{"formula": "a-HfO₂ with a surface OH coverage of 6.7 per nm²", "case": "reaction Hf(NMe2)4 → HfC8H24N4(H)* (in which the surface's O-H bond parts, with what it took from the surface in brackets; Hf(NMe2)4 = tetrakis(dimethylamido)hafnium) at a full inhibitor layer of butyl(dimethylamino)dimethylsilane (bound by SiMe2(nBu)(NMe2) + H* → SiC6H15* + C2H7N; 2.5 per nm²), 1.19 nm² supercell", "xc": "r²SCAN+rVV10", "remark": "one patch of a glass that a learned potential made", "reacting N-H distance at the transition state [Å]": 1.29, "reacting O-H distance at the transition state [Å]": 1.26}
{"formula": "β-Si3N4(0001) with 6.0 OH and 6.0 NH per nm², carrying the product of O-H* + Mo(MeCp)(CO)2(NO) → O-Mo(CO)2(NO)* + MeCpH", "case": "H2 adsorbed, 10 Pa gas pressure, 1.50 nm² cell", "xc": "transition-state theory on r²SCAN+rVV10", "remark": "not checked against measurements; the precursor's own reaction is doubtful; the slab has a lower form", "log10 of the equilibrium fractional coverage by the intact molecule, ignoring reactions (250 °C)": -8.6}